Calculated properties

the CH3CCHC(CH3)O adsorbate on the Al/Co-terminated CoAl(110) facet was studied in rev-vdW-DF2 (remark: this method missed its lab check), where its E_form (ref. CH4(g), H2O(g), H2(g)) equals 3.96 eV.
Al(Me-amd) adsorbed on Al-terminated θ-CuAl2(001) precovered with 10.9 Al per nm² (1.46 nm² cell, Me-amd: N,N'-dimethylacetamidinate) was studied in RPBE//rev-vdW-DF2 (remark: the same calculation in rev-vdW-DF2 missed its lab check on clean surfaces; the surface itself rearranges), where its E_f (vs. Al(s), CH4(g), NH3(g), H2(g)) equals 3.98 eV and its coverage-induced change in adsorption energy from the clean surface (positive if weaker) equals -0.94 eV.
Within optB88-vdW//rev-vdW-DF2, Ir(MeCp) adsorbed on Ir(211) (remark: the same calculation in rev-vdW-DF2 missed its lab check) is found to have a formation energy referenced to solid Ir and gas-phase CH4 and H2 of 4.11 eV.
Within optB88-vdW//rev-vdW-DF2, AlHI adsorbed on Cu(111) (remark: the same calculation in rev-vdW-DF2 missed its lab check; an adsorbate has partly split) is found to have a formation energy with respect to solid Al and gas-phase HI of -2.02 eV.
Within r2SCAN, O at an interstitial site in amorphous In-Zn oxide (In:Zn = 2:1 at. ratio) (at a site where it rests at charge 0 as a peroxide ion, with O bonded to In at 2.26 Å, In at 2.31 Å, In at 2.34 Å, and O bonded to In at 2.22 Å, In at 2.33 Å, Zn at 2.47 Å, Fermi level at the conduction band minimum, against ½O2) (remark: a learned potential made the glass; not checked against measurements, and a related check on crystals missed; a single hole may be bound too weakly; one site in one model) is found to have a defect formation energy, q = -1 of 0.02 eV.
Within r²SCAN+rVV10//rev-vdW-DF2, SiH3SiH2 adsorbed on Cl-precovered Mo(110) with 8.9 Cl atoms per nm² (1.12 nm² surface supercell) (remark: the same calculation in rev-vdW-DF2 missed its lab check on clean surfaces; an adsorbed state may be short-lived) is found to have a formation energy with SiH4(g) and H2(g) as reference states of 0.09 eV and a coverage-induced change in adsorption energy from the clean surface (positive if weaker) of 2.56 eV.
Within r2SCAN, near-interface oxygen vacancy in a-HfO2/a-InGaZn4O7 (at a depth of 0.6 Å in amorphous InGaZn4O7 from interface 1, with 1 Ga, 1 Hf and 1 Zn nearest neighbors, E_F = E_VBM of a-InGaZn4O7, relative to molecular O2) (remark: one site in one model; not converged with the cell's size; not checked against measurements) is found to have a formation energy (q = +1) of 3.19 eV.
F_O in amorphous In-Zn oxide (In:Zn = 5:1) (for E_F at the conduction band minimum and ½F2 and ½O2 reservoirs, at the oxygen site formerly bound to zinc at 1.86 and 1.98 Å and indium at 2.04 Å) was studied in HSE06 (relaxed in HSE06) (remark: a learned potential made the glass; not checked against measurements; one site in one model), where its defect formation energy, q = +1 equals -1.66 eV.
Zn(Me-amd) adsorbed on Ru(0001) (Me-amd: N,N'-dimethylacetamidinate) was studied in rev-vdW-DF2 (remark: this method missed its lab check; some starts fell apart, so it may be short-lived), where its E_f (vs. Zn(s), CH4(g), NH3(g), H2(g)) equals 2.41 eV.
Within DD-PBE0, nitrogen substituting for oxygen in amorphous indium gallium zinc oxide (In:Ga:Zn = 1:2:1) (O site, original bond lengths Ga–O 1.88 Å, Zn–O 2.03 and 2.12 Å, In–O 2.32 Å, E_F at the CBM, referenced to ½N2 and ½O2) (remark: a learned potential made the glass; not checked against measurements, and a related check on crystals missed; one site in one model) is found to have a defect formation energy, q = +1 of 6.48 eV and a defect formation energy, q = -1 of 2.74 eV.
Within HSE06 (relaxed in HSE06), F interstitial in amorphous In2O3 (site occupied as fluoride at defect charge -1, F shared by two In cations 2.22 and 2.24 Å away, electron chemical potential at the CBM, ½F2 reference state) (remark: a learned potential made the glass; not checked against measurements; one site in one model) is found to have a defect formation energy, q = -1 of -2.57 eV.
self-trapped holes (a peroxide at charge +2) in amorphous In-Ga-Zn oxide (In:Ga:Zn = 5:1:3) (on atoms within a few Å of an O site at the top of the valence band, originally bonded to Zn at 2.00 Å, In at 2.09 Å, In at 2.14 Å, Fermi level at the conduction band minimum, against the perfect film) was studied in HSE06 (remark: a learned potential made the glass; not checked against measurements, and a related check on crystals missed; one site in one model), where its defect formation energy, q = +2 equals 2.44 eV.